First-principles data

| Compound | Symmetry | Case | Functional | Remark | Largest spin moment on one atom [μB] | lab value |
|---|---|---|---|---|---|---|
| (100) RbMoPO5Cl surface | P4/nmm | 9.7-Å-thick slab | SOGGA | - | 0.827 | - |
| manganese telluride | I-4m2 | - | TASK | - | 4.455 | MnTe (NiAs type, P63/mmc): ordered moment = 5 μB (for Mn) |
| (001) LiCrGe2O6 surface | C2/c | 5.1-Å-thick slab | r²SCAN+rVV10 | - | 2.442 | - |
| (010) UAg2Tl2Se4 surface | C2/m | 4.2-Å-thick slab | HSE06 | - | 1.853 | - |
| Cs2K2OsO4 | C2/m | - | HSE06 | - | 0.995 | - |
| V2CdCl6 | C2/m | Nb incorporated on the vanadium sublattice (Nb_V), 1 out of 6 | rVV10 | not the ground state | 2.551 | - |
| MgNi2O4 | I41/amd | - | r²SCAN+rVV10 | - | 0.868 | - |
| delafossite silver aluminate | R-3m | Ru incorporated on the Ag sublattice (Ru_Ag), 1 out of 7 | HSE06 | doubtful: differences from other cells or methods may come from unequal k-meshes, smearings or other settings | 1.782 | - |
| Cs2LiMnO4 | Cmc21 | - | mBEEF | - | 1.655 | - |
| (110) Mg2Cr2O7 surface | C2/m | 4.9-Å-thick slab | r2SCAN | - | 0.847 | - |
| (001) scheelite-type dysprosium vanadate surface | - | 5.6-Å-thick slab | SCAN+rVV10 | - | 4.912 | - |
| Ba2TiSnO6 | Fm-3m | neutral interstitial Ti (Ti_i), 40 atoms/cell | r2SCAN | - | 0.606 | - |
| (0001) CmCl3 surface | P63/m | 8.2-Å-thick slab | HISS | - | 6.800 | - |
| (100) KMoPO5Cl surface | P4/nmm | 12.9-Å-thick slab | HISS | - | 0.514 | - |
| RbCuMnTe2 | F222 | - | HSE06 | - | 4.448 | - |
| Cu4CrFeSi2Se8 | Amm2 | - | HSE06 | - | 3.688 | - |